Calculated properties

DFT (PBE) predicts that a two-dimensional (2D) nanosheet of CdCl2-type NiCl$_2$ in R$\bar{3}$m (2 ML) has a largest atomic spin magnetic moment of 1.476 μB.

DFT (PBEsol) predicts that a (110) slab of beta-LiPb in Pm$\bar{3}$m (7.4 Å slab) has a density of states N(E) averaged over approximately E$_F$ ± 0.2 eV of 0.404 states/eV per atom.

rVV10 predicts that a two-dimensional (2D) nanosheet of trigonal MoSSe in P3m1 (2 ML) has an electron affinity (EA) of 4.76 eV.

DFT (PBEsol) gives a substitutional Pt atom (site 1 of 2) in 4H hexagonal Ag (25% Pt doping) a density of states N(E) averaged over approximately E$_F$ ± 0.4 eV of 0.332 states/eV per atom.